At the r²SCAN level, scheelite zirconium germanate shows a Frohlich coupling (hole) of 4.2 and a Frohlich coupling (electron) of 2.5.

According to r²SCAN, Ca2Ta2O7 (space group Fd-3m) has a Frohlich coupling (hole) of 4.2 and a Frohlich coupling (electron) of 2.5.

At the r²SCAN level, β-tantalum oxynitride (space group P21/c) shows a Frohlich coupling (hole) of 1.5 and a Frohlich coupling (electron) of 1.1.

According to r²SCAN, HfO2 (space group Pca21) has a Frohlich coupling (hole) of 3.4 and a Frohlich coupling (electron) of 3.3.

According to r²SCAN, scheelite-type barium molybdate has a Frohlich coupling (hole) of 7.8 and a Frohlich coupling (electron) of 6.5.

According to r²SCAN, Cu2CdGeS4 (space group I-42m) has a Frohlich coupling (hole) of 0.61 and a Frohlich coupling (electron) of 0.25.

According to r²SCAN, orthorhombic indium monosulfide (space group Pnnm) has a Frohlich coupling (hole) of 0.88 and a Frohlich coupling (electron) of 0.75.

According to r²SCAN, oldhamite (calcium sulfide) has a Frohlich coupling (hole) of 1.9 and a Frohlich coupling (electron) of 1.5.

According to r²SCAN, tetragonal Cs3 H5 Mg1 (space group I4/mcm) has a Frohlich coupling (hole) of 3.4 and a Frohlich coupling (electron) of 3.7.

According to r²SCAN, cubic ordered ZnTe0.25Se0.75 (space group P-43m) has a Frohlich coupling (hole) of 0.74 and a Frohlich coupling (electron) of 0.35.

According to r²SCAN, tetragonal La1 O8 V2 Y1 (space group I-4m2) has a Frohlich coupling (hole) of 4.3 and a Frohlich coupling (electron) of 2.9.

At the r²SCAN level, monoclinic tin thiohypodiphosphate (space group Pc) shows a Frohlich coupling (hole) of 2.9 and a Frohlich coupling (electron) of 2.4.